First-principles data

Crystal & Symmetry & Case & Functional & Remark & Result \\
\hline
ZrSiO4 & I41/amd & N on O's site next to P on Si's site, charge -2, atom: N with 1 P at 1.57 Å and 2 Zr at 2.12 to 2.16 Å, part of the defect & HSE06 ΔSCF on r2SCAN geometries & such values missed their lab check & N 1s core-level shift with respect to N_O in the -1 charge state 0.21 eV \\
Al2O3 film on the Al0.25Ga0.75N(0001) substrate & - & N atom (bonded to 2 Al at 1.92 to 1.99 Å and 2 Ga at 1.94 to 1.96 Å; 3.2 Å from the defect's centre; 0.8 Å into the Al0.25Ga0.75N from the interface at the N face (000-1) of Al0.25Ga0.75N) at an N dangling bond (backed by three Ga) with O in place of the N (charge 0; 1.2 Å into the Al0.25Ga0.75N from the interface at the N face (000-1) of Al0.25Ga0.75N) in a stack & r2SCAN ΔSCF on HSE06 geometries & atoms' shifts narrowly missed their lab check; one small model of the interface; the glass has partly ordered & N 1s binding energy minus its average over interior sites of the Al0.25Ga0.75N without the defect 0.05 eV \\
pristine (001) facet of C54-type TiSi2 & - & N atom (bonded to 2 C, and to Ti of the surface; one of 2 alike) of intact adsorbed Sn(NMe2)4, adsorbate coverage of 0.64 per nm² & PBEsol ΔSCF on r2SCAN+rVV10 geometries & not checked against measurements; the thin slab distorts; the surface is metastable, as it has a lower form; partly dissociated, with a bond stretched by over 18%; at best metastable, as a reacted form is lower & work-function-corrected N 1s binding energy shift (adsorbate-free surface Φ added) from N bonded to 2 C and Sn in tetrakis(dimethylamido)tin(IV) vapour -1.56 eV \\
bare Si0.5Ge0.5(100) in the p(2×2) buckled-dimer reconstruction & - & N atom (bonded to H and 2 C, and to Si of the surface) of intact adsorbed HNMe2, adsorbate coverage of 0.82 per nm² & HSE06 ΔSCF on r2SCAN+rVV10 geometries & not checked against measurements; one random arrangement of the alloy & N 1s BE shift relative to N bonded to H and 2 C in gaseous HNMe2 1.31 eV \\
zinc-blende GaAs & F-43m & Ga on As's site next to N on As's site, charge -2, atom: N with 4 Ga at 2.03 to 2.12 Å, part of the defect & HSE06 ΔSCF on r2SCAN geometries & such values missed their lab check; one k-point can split like atoms by about 0.3 eV & N 1s core-level shift with respect to N_As in the 0 charge state -0.61 eV \\
bare Ir(111) & - & N atom (bonded to 2 C and Ta, and to Ir of the surface; one of 2 alike) of intact adsorbed Ta(NtBu)(NEt2)3, coverage 0.63 per nm² & RPBE ΔSCF on r2SCAN+rVV10 geometries & not checked against measurements & core-level N 1s binding-energy shift (relative to N bonded to 2 C and Ta in gaseous Ta(NtBu)(NEt2)3, after adding the adsorbate-free surface's work function) 0.67 eV \\
hydroxylated monoclinic HfO2(-111), with 2.3 terminal OH, 2.3 bridging OH and 2.3 H2O per nm² & - & N atom (in C4H13N2Si; bonded to 2 C and Si, and to Hf of the surface) of the adsorbed product of the step O-H* + SiH(NMe2)3 → O-SiH(NMe2)2* + HNMe2, coverage 0.76 per nm² & r2SCAN ΔSCF on r2SCAN+rVV10 geometries & not checked against measurements; the product may have lower forms & ΔE_B(N 1s) relative to gas-phase 3DMAS (N bound to 2 C and Si) -0.09 eV; initial-state contribution to the N 1s core-level shift relative to N bonded to 2 C and Si in gas-phase SiH(NMe2)3 1.23 eV; final-state (screening) part of the N 1s shift relative to N bonded to 2 C and Si in gaseous SiH(NMe2)3 -1.32 eV \\
θ-TaN(0001), with a full layer of NH in the places of the next N & - & N atom (in C6H18HfN3; bonded to 2 C and Hf; accepting an H bond from N; one of 3 alike) of the adsorbed product of the step N-H* + Hf(NMe2)4 → N-Hf(NMe2)3* + HNMe2, coverage 1.12 per nm² & RPBE ΔSCF on r2SCAN+rVV10 geometries & not checked against measurements; an idealized termination; the program warned about the relaxation's electronic state; the slab is probably too thin, so it may be 0.4 eV off; the product may have lower forms & work-function-corrected N 1s BE shift (adsorbate-free surface Φ added) relative to N bonded to 2 C and Hf in gas-phase TDMAHf -2.62 eV \\
wurtzite aluminum nitride & P63mc, #186 & (Zr_Al + Sc_Al) complex, charge +1, atom: N with 2 Al at 1.88 to 1.89 Å, 1 Zr at 2.03 Å and 1 Sc at 2.10 Å, 2.0 Å from the defect & PBEsol ΔSCF on r2SCAN geometries & such values missed their lab check & N 1s core-level shift (CLS) referenced to the ideal bulk crystal 0.40 eV \\
clean Ge(100)-p(2×2) surface with asymmetric dimers & - & N atom (in NH2; bonded to 2 H, and to Ge of the surface) of the adsorbed product of the step NH3 → NH2* + H* (NH3 dissociates at a bond to H), adsorbate coverage of 0.78 per nm² & PBEsol ΔSCF on r2SCAN+rVV10 geometries & not checked against measurements; the product may have lower forms & ΔE_B(N 1s) relative to N bound to 3 H in NH3(g) -2.95 eV \\
bare Ru(0001) slab & - & N atom (in C8H24N4Ta; bonded to 2 C and Ta) of the adsorbed product of the step Ta(NMe2)5 → Ta(NMe2)4* + NMe2*, adsorbate coverage of 0.99 per nm² & PBEsol ΔSCF on r2SCAN+rVV10 geometries & not checked against measurements; the product may have lower forms; the hole is probably overscreened in this small cell; a charge-transfer final state, so the main line may lie higher & core-level N 1s binding-energy shift (relative to N bonded to 2 C and Ta in gaseous Ta(NMe2)5, a mean over 5 such atoms, after adding the adsorbate-free surface's work function) 0.47 eV \\
am-SiO2 with a surface F concentration of 4.1 at./nm² & - & N atom (bonded to 3 C, and to Si of the surface) of intact adsorbed NMe3, adsorbate coverage of 0.69 per nm² & r2SCAN ΔSCF on r2SCAN+rVV10 geometries & not checked against measurements; one small patch, and a learned potential made the glass; the surface is metastable, as it has a lower form & core-level N 1s binding-energy shift (relative to N bonded to 3 C in gaseous NMe3) 1.96 eV; initial-state part of the N 1s shift (relative to N bonded to 3 C in gaseous NMe3) 2.92 eV; final-state (screening) part of the N 1s shift (relative to N bonded to 3 C in gaseous NMe3) -0.96 eV \\
BN & F-43m & Si on B's site next to a vacancy of B, charge -2, atom: N with 3 B at 1.46 Å, 1.7 Å from the defect & PBEsol ΔSCF on r2SCAN geometries & such values missed their lab check & N 1s core-level shift (CLS) referenced to the ideal bulk crystal -3.69 eV \\
Si4O5N2-covered Si(001) & - & N atom (bonded to 3 Si at 1.70 to 1.72 Å; 4.7 Å from the defect's centre; 3.7 Å into the amorphous Si4O5N2 from the other interface) at interstitial H (charge -1; 4.2 Å into the amorphous Si4O5N2 from the interface) in a stack & HSE06 ΔSCF & atoms' shifts narrowly missed their lab check; one small model of the interface & N 1s CLS vs. the same atom with the defect absent -0.35 eV \\
a-Al2O3 with OH coverage of 7.2 nm⁻² & - & N atom (in C12H31MoN4; bonded to H, 2 C and Mo; donating an H bond to O) of reacted Mo(NtBu)2(NMe2)2 (turned into C12H31MoN4 (with H from the slab, on O)), adsorbate coverage of 0.45 per nm² & r2SCAN ΔSCF on r2SCAN+rVV10 geometries & not checked against measurements; one small patch, and a learned potential made the glass; the surface is metastable, as it has a lower form; other products may be lower & ΔE_B(N 1s) vs. N bonded to 2 C and Mo in gas-phase Mo(NtBu)2(NMe2)2 1.98 eV; initial-state part of the N 1s shift (relative to N bonded to 2 C and Mo in gaseous Mo(NtBu)2(NMe2)2) 2.11 eV; final-state (screening) part of the N 1s shift (relative to N bonded to 2 C and Mo in gaseous Mo(NtBu)2(NMe2)2) -0.13 eV \\
clean Si(100)-p(2×2) surface with asymmetric dimers & - & N atom (in C8H21N2Si; bonded to H, C and Si) of reacted SiH2(NHtBu)2 (split into C8H21N2Si (on Si) and H (on Si)), adsorbate coverage of 0.42 per nm² & r2SCAN ΔSCF on r2SCAN+rVV10 geometries & not checked against measurements; other products may be lower & core-level N 1s binding-energy shift (relative to N bonded to H, C and Si in gaseous SiH2(NHtBu)2) 0.30 eV; initial-state part of the N 1s shift (relative to N bonded to H, C and Si in gaseous SiH2(NHtBu)2) 1.79 eV; final-state (screening) part of the N 1s shift (relative to N bonded to H, C and Si in gaseous SiH2(NHtBu)2) -1.49 eV \\